First-principles data

crystal & space group & case & functional & remark & result & experiment \\
\hline
ordered ZnS$_{0.5}$Se$_{0.5}$ & R3m, No. 160 & neutral Zn vacancy (VZn) (next to 4 S), periodic cell with 32 atoms & r²SCAN & - & mean radial displacement of the defect's first coordination shell (positive outward) 0.019 angstrom; greatest distance moved by any host atom 0.085 angstrom & - \\
Hf$_{2}$ZrS$_{6}$ & R$\bar{3}$, No. 148 & 2D slab, 1 monolayer & LAK & - & EA 5.1 eV & - \\
Cd$_{5}$ZnS$_{6}$ & P3m1, No. 156 & neutral S vacancy (VS) (site 3 of 6), 48-atom simulation cell, with respect to the elemental phases & revPBE+D3(BJ) & doubtful: it includes the strain energy of another functional's geometry & E$_{f}$ 3.0 eV & - \\
(0001) GaAlO$_{3}$ surface & R$\bar{3}$, No. 148 & 13.4 Å thin film & MACE-MPA-0+D3(BJ) (machine-learned potential) & - & E$_{surf}$ 1.4 J/m² & - \\
zincblende indium antimonide & - & Pb-for-In substitution (PbIn), 1 of 16 replaced & PBE+D3(BJ) & doubtful: it includes the strain energy of another functional's geometry & substitution energy E$_{sub}$ 0.7 eV & - \\
wurtzite aluminum arsenide & - & - & PBE & - & calculated width of the largest electronic gap close to E$_{F}$ 1.844 eV; calculated electronic gap between occupied and empty levels 1.844 eV & AlAs (F-43m): band gap 2.16 eV (298 K) \\
(0 0 1) C49-titanium disilicide surface & - & 8.9 Å thin film & revPBE & doubtful: it includes the strain energy of another functional's geometry & E$_{surf}$ 1.4 J/m² & - \\
TiPtGe & I$\bar{4}$m2, No. 119 & neutral antisite Ti on the Ge sublattice (TiGe), +0.8% biaxial strain in the (001) plane of the ordered structure, 24-atom supercell, referenced to the pure elements & PBEsol & - & E$_{f}$ 2.1 eV & - \\
Mo2CuAl5 & P4/mmm & neutral Cu vacancy, 32-atom cell & PBEsol & - & density of states within about 0.4 eV of the Fermi energy 0.230 states/eV per atom & - \\
Co$_{3}$NiSi$_{8}$ & Cmmm, No. 65 & neutral antisite Si on the Co sublattice (SiCo) (site 2 of 2), 24-atom simulation cell, with respect to the elemental phases & PBE & - & E$_{f}$ 2.9 eV & - \\
ordered Ga$_{0.5}$Al$_{0.5}$As$_{0.5}$Sb$_{0.5}$ & Pm, No. 6 & neutral antisite As on the Sb sublattice (AsSb) (site 3 of 4), periodic cell with 32 atoms & PBE0@PBE & - & calculated width of the largest electronic gap close to E$_{F}$ 1.369 eV; calculated electronic gap between occupied and empty levels 1.369 eV & - \\
trimolybdenum silicide (Mo$_{3}$Si) & Fm$\bar{3}$m, No. 225 & Al-for-Si substitution (AlSi), 1 of 8 replaced & PET-MAD-S 1.6 (machine-learned potential) & - & substitution energy E$_{sub}$ -0.2 eV & - \\